Calculated properties

Within r2SCAN, BaThCd$_{4}$ (P6/mmm, #191) is found to have a phonon-limited resistivity at 300 K along the best direction in r2SCAN of 42.65 μΩ cm.
La3PbC (Pm-3m) was studied in PBEsol, Reuss's bound at 300 K, where its Reuss bulk modulus at 300 K by PBEsol equals 62.9 GPa.